DFT results

Compound	Space group	System	Functional	Remark	Result
triclinic AlGaTe5	P1	-	rVV10	doubtful: it relaxed to a cell whose proportions differ from the given one's by over 8%	energy of mixing from Al2Te5 and Ga2Te5 in the C2/m structure 0.879 meV/atom
Sc5Ga2Te	Fmmm	Zn substituting for Ga, 1 in 8	r²SCAN	-	substitution energy 0.75 eV
CaPdCuGa	R3m	(11-20) surface, 12.8 Å film	PET-OMAD-S (machine-learned potential)	-	surface energy 1.08 J/m2
trigonal AgMnSe2	P-3m1	neutral missing selenium atom (v_Se), 36-atom cell	r²SCAN	-	mean outward shift of the defect site's first shell of neighbours -0.296 Å; largest shift of a host atom 0.682 Å
SrRhBi	P21/m	(010) surface, 9.0 Å film	r2SCAN+SOC	-	work function 3.84 eV
tetragonal LaZr2Ga2	I4/mmm	-	r2SCAN+SOC	-	computed band gap 0.00 eV
monoclinic CoPdNi (100)	C2/m	5.3 Å film	EAM (force field)	-	surface energy 1.66 J/m2
orthorhombic ScTiGe4 (010)	Amm2	5.6 Å film	HSE	-	computed band gap 0.00 eV
orthorhombic LuCoH3	Cmcm	neutral missing hydrogen atom (v_H) (4-fold site), 30-atom cell	HISS	-	density of states within about 0.4 eV of the Fermi level 0.089 states/eV per atom
trigonal Hg2Zn4S5Se	P3m1	-	r²SCAN	-	lattice constant a 3.944 Å; lattice constant c 19.69 Å
tetragonal SrMoNiP2	I-4m2	neutral carbon in an interstitial position (C_i), 25-atom cell, from the pure elements	r2SCAN+rVV10+SOC	doubtful: it includes the strain energy of another functional's geometry	defect formation energy 1.05 eV
ilmenite ZnSnO3 (0001)	-	4.7 Å film	HSE06@PBE	-	electron affinity 3.75 eV
FeCo2	P4/mmm	neutral Co vacancy (next to 8 Fe), 24-atom cell	PBEsol+DMFT	-	largest lasting moment of a d shell in the paramagnet 2.451 μB; largest instantaneous moment of a d shell 2.715 μB
orthorhombic Cd2Zn3S4Se (100)	Imm2	7.9 Å film	Stillinger-Weber (force field)	-	surface energy 1.01 J/m2
RhGaSe3	-	zinc on the gallium site (Zn_Ga) in a sheet, 1 in 4	r2SCAN+D3(BJ)	doubtful: the moment doesn't fit the electron count, so bands are partly filled on this k-mesh	net spin moment of the cell 0.776 μB; largest spin moment on one atom 0.095 μB
tetragonal TiRh2Si	I4/mmm	neutral titanium antisite on the rhodium site (Ti_Rh), 32-atom cell, from the pure elements	r2SCAN+rVV10	-	defect formation energy 1.00 eV
tetragonal Ag2CuPS4 (100)	I-4	5.5 Å film	HSE	-	electron affinity 3.26 eV
carbon nitride imide (HC2N3)	-	(110) facet, 3.9 Å film	r²SCAN	-	electron affinity 3.75 eV
orthorhombic ZrPd2Cu (001)	Pmmn	9.7 Å film	r²SCAN	-	surface energy 1.92 J/m2
triclinic LiMnAsO5	P-1	neutral missing lithium atom (v_Li), 32-atom cell	GGA-PBEsol	-	net spin moment of the cell 1 μB; largest spin moment on one atom 2.485 μB
orthorhombic ordered ZrS1.5Se0.5	Pmn21	two-dimensional (2D) nanosheet, 2 layers	HSE06+D3	-	cleavage energy 0.24 J/m2
orthorhombic GaAlNP	Pmc21	sulfur on the nitrogen site (S_N), 1 in 8	GGA-PBEsol	-	computed widest gap near the Fermi level 0.323 eV; computed gap between filled and empty levels 0.000 eV
tetragonal ZrTiZnGa	I-4m2	niobium on the zirconium site (Nb_Zr), 1 in 8	SG4	-	density of states within about 0.4 eV of the Fermi level 0.767 states/eV per atom
hexagonal NaCaLuH6	P-6	-	HSE	-	computed widest gap near the Fermi level 4.218 eV; computed gap between filled and empty levels 4.218 eV
tetragonal TiTaCu	P4/nmm	neutral missing titanium atom (v_Ti), 24-atom cell, from the pure elements	GGA-PBEsol	-	defect formation energy 3.08 eV
monoclinic Fe4Pd3Ni	C2/m	-	SevenNet-0 (machine-learned potential)	-	lowest optical phonon at the zone centre (negative if imaginary) -45.54 cm⁻¹
tetragonal ZrIn2 (001)	I41/amd	13.6 Å film	GGA-PBEsol	-	surface energy 1.21 J/m2
tetragonal Fe2Co3	I4/mmm	neutral cobalt antisite on the iron site (Co_Fe), 25-atom cell	HSE	-	density of states within about 0.4 eV of the Fermi level 0.239 states/eV per atom; spin polarisation near the Fermi level -19.30 %; net spin moment of the cell 58.13 μB; largest spin moment on one atom 3.232 μB
cubic HfPtCuIn (110)	F-43m	4.6 Å film	GGA-PBEsol	-	density of states within about 0.2 eV of the Fermi level 0.649 states/eV per atom
tetragonal V7Ir	I4/mmm	manganese on the vanadium site (Mn_V) (site 2 of 3), 1 in 28	r²SCAN	-	density of states within about 0.4 eV of the Fermi level 0.878 states/eV per atom
trigonal Hf4In2BN	P-3m1	selenium on the boron site (Se_B), 1 in 4	r²SCAN	-	lattice constant a 3.376 Å; lattice constant c 14.71 Å; mean distance from the doped site to its 6 nearest neighbours 2.506 Å; change in volume per atom 1.688 %
orthorhombic ScVO4	Cmcm	-	WC	doubtful	hole mass (harmonic mean over directions) 2.263 m_e